Calculations on a Ga atom (bonded to 4 O; 3.61 Å from the defect) at an O vacancy (charge 0; the missing O was bonded to 3 Ga; nearest metals Ga at 1.5 Å, Ga at 1.7 Å, Ga at 1.9 Å, Ga at 3.6 Å and Ga at 3.6 Å) in indium gallium oxide (amorphous, 1 In per 5 Ga) with HSE06 on r²SCAN geometries (remark: such values missed their lab check; a learned potential made the glass) yield a ⁷¹Ga quadrupolar coupling constant C_Q of -18.0 MHz. With PW6B95-D3(BJ)//ωB97X-D3(BJ), we obtain for the reactant complex of the gas-phase ligand exchange Nb((CH3)3CN)(N(CH3)2)3 + AlH(CH3)2 → NbH((CH3)3CN)(N(CH3)2)2 + Al(N(CH3)2)(CH3)2 (singlet) (remark: not checked against measurements) a relative enthalpy ΔH at 298 K (isolated reactants taken as zero) of -147.5 kJ mol⁻¹. Calculations on the recoil ejection of H from the surface of hydroxylated MgO(111), with 13.1 bridging OH per nm² (single trajectory, topmost H bonded to 1 surface O atom and given 5.644 eV of kinetic energy along the outward normal, 0.91 nm² supercell, T = 0 K) with r²SCAN molecular dynamics yield a vertical rise Δz of H at 1.81 fs of 0.53 angstrom, a vertical rise Δz of H at 4.72 fs of 1.04 angstrom, a vertical rise Δz of H at 9.66 fs of 1.56 angstrom and a vertical rise Δz of H at 16.9 fs of 2.08 angstrom. With transition-state theory on HSE06-D3(BJ) on r²SCAN+rVV10 geometries, we obtain for a single B atom on free-standing monolayer 1H-WSe₂ with two Se vacancies, one per face, as close together as possible (remark: not checked against measurements; bonds of the sheet break open; only between two bound sites, not for getting free; leaving the opening costs more; rough, by a factor of ten or more; no tunnelling) a log10 of the rate constant in s⁻¹ for crossing the barrier through the sheet from the landing site at 25 °C of 4.6 and a log10 of the rate constant in s⁻¹ for crossing the barrier through the sheet from the landing site at 400 °C of 9.3.